Calculated properties

Crystal  Space group  System  Functional  Remark  Result
Cu₂SiSeS₂  Imm2, No. 44  hole-type charge carriers  r2SCAN+SOC  The undoped crystal's own electrons and holes change the coefficient by 10 μV/K or more up to 10¹⁹ per cm³ at 600 K and up to 10²⁰ at 900 K, and the second set's often at heavier doping and lower temperature too. Those values, of which some even have their sign reversed, hang on the gap, and on giving electrons and holes the same relaxation time. r2SCAN usually makes a gap too narrow. HSE06 gives these bands a gap of 1.26 eV  Seebeck coefficient at 300 K (doping 1e+18 per cm³) 578 μV/K; Seebeck coefficient at 300 K (doping 1e+19 per cm³) 380 μV/K; Seebeck coefficient at 300 K (doping 1e+20 per cm³) 183 μV/K; Seebeck coefficient at 300 K (doping 1e+21 per cm³) 33 μV/K
Ga₂Ge₂O₇  C2/m, No. 12  conduction electrons  HSE06+SOC  -  Seebeck coefficient at 300 K (doping 1e+18 per cm³) -336 μV/K; Seebeck coefficient at 300 K (doping 1e+19 per cm³) -154 μV/K; Seebeck coefficient at 300 K (doping 1e+20 per cm³) -42 μV/K